{"compound": "TiVGe4", "space_group": "F222", "method": "DFT-PBE", "remark": "without LO-TO splitting", "top zone-centre optical mode [cm^-1]": 311}
{"compound": "InGaAlP3", "space_group": "P3m1", "method": "DFT-PBE", "conduction-band effective mass [m_e]": 0.12}
{"compound": "CdMgTe2", "space_group": "P3m1", "method": "PET-MAD-S 1.6 (machine-learned potential)", "V/N [Å³/atom]": 34.5}
{"compound": "B3NPAs", "space_group": "P3m1", "method": "HSE03", "calculated energy gap [eV]": 0.97}
{"compound": "CaZnSSe", "space_group": "P3m1", "method": "DFT (LDA)", "wavenumber of the lowest-lying optical phonon at the Brillouin zone centre (negative if imaginary) [cm^-1]": -30.83, "mean electronic dielectric constant ε∞": 5.408, "polarization-averaged long-wavelength refractive index": 2.326}
{"compound": "TiW2NbC4", "space_group": "Pmm2", "method": "MACE-MPA-0 (machine-learned potential)", "G_Hill [GPa]": 139.6, "isotropic Young's modulus in the Voigt–Reuss–Hill (VRH) scheme [GPa]": 370.8, "VRH Poisson's ratio": 0.328, "aggregate compressional wave velocity VP [km s⁻¹]": 7.104, "transverse sound velocity vt of the polycrystalline aggregate [km s⁻¹]": 3.595, "elastic Debye temperature θD [K]": 544.6}
{"compound": "MoSnS2Te2", "space_group": "P-6m2", "method": "DFT (LDA)", "remark": "doubtful: it includes the strain energy of another functional's geometry", "formation enthalpy [eV atom⁻¹]": -0.27}
{"compound": "SiGe", "space_group": "P-6m2", "system": "biaxially strained by +0.8% in the (0001) plane", "method": "DFT-PBE", "V/N [Å³/atom]": 22.4}